Calculations on a hexagonal ScTiNi(10-10) slab (#189) (3.6 Å thick film) with PBEsol+DMFT yield a theoretical band-gap energy of 0.00 eV.